{"compound": "Cd2SnGeP3As", "space_group": "P1", "method": "r2SCAN+rVV10", "remark": "doubtful: it includes the strain energy of another functional's geometry", "excess enthalpy over a mechanical mixture of C2 Cd2Ge2P3As and C2 Cd2Sn2P3As [meV/atom]": 3.605}